Calculated properties

Formula  Symmetry  System  Method  Remark  Result
monoclinic HfO<sub>2</sub>  -  W<sub>Hf</sub>-Mg<sub>Hf</sub> complex, charge -1, spin 1/2, about C1 symmetry, nucleus: O with 1 W at 1.96 Å, 1 Hf at 2.03 Å and 1 Mg at 2.04 Å, 1.96 Å from the atom with the most spin  r2SCAN on HSE06 geometries  in a test radical the isotropic part was over 25% off the all-electron value  ¹⁷O A<sub>iso</sub> -3.96 MHz; anisotropic ¹⁷O hyperfine coupling constant b (A∥ = a + 2b) -5.55 MHz
alpha-Al<sub>2</sub>O<sub>3</sub>  R-3c, #167  Hf<sub>Al</sub>-Ca<sub>Al</sub> complex, charge +2, spin 1, about C1 symmetry, nucleus: O with 3 Al at 1.86 to 1.93 Å and 1 Ca at 2.14 Å, 2.14 Å from the atom with the most spin  DFT-HSE06  -  ¹⁷O A<sub>iso</sub> -32.9 MHz; anisotropic ¹⁷O hyperfine coupling constant b (A∥ = a + 2b) -33.0 MHz; ¹⁷O NQCC -6.05 MHz; η<sub>Q</sub> 0.28; N↑ − N↓ in the atom's Voronoi cell 0.393 electrons; PAW-sphere s spin population of the atom 0.011 electrons
monoclinic ZrO2  P21/c  Ga on Zr's site next to Si on Zr's site, charge 0, spin 1/2, about C1 symmetry, nucleus: O with 1 Si at 1.66 Å and 2 Zr at 2.22 to 2.80 Å, 2.13 Å from the atom with the most spin  r2SCAN on HSE06 geometries  a lower, rearranged state exists; in a test radical the isotropic part was over 25% off the all-electron value  ¹⁷O A<sub>iso</sub> -87.1 MHz; anisotropic ¹⁷O hyperfine coupling constant b (A∥ = a + 2b) -62.4 MHz
ordered Hf<sub>0.5</sub>Zr<sub>0.5</sub>O<sub>2</sub>  Pc, #7  O<sub>i</sub>-W<sub>Hf</sub> complex, polar orthorhombic phase, Hf and Zr in alternate (001) planes, charge -1, spin 1/2, about C1 symmetry, nucleus: O with 1 W at 2.10 Å, 2 Zr at 2.22 to 2.38 Å and 1 Hf at 2.31 Å, 2.1 Å from the atom with the most spin  PBEsol on HSE06 geometries  -  ¹⁷O A<sub>iso</sub> 1.52 MHz; anisotropic ¹⁷O hyperfine coupling constant b (A∥ = a + 2b) -4.78 MHz; N↑ − N↓ in the atom's Voronoi cell 0.047 electrons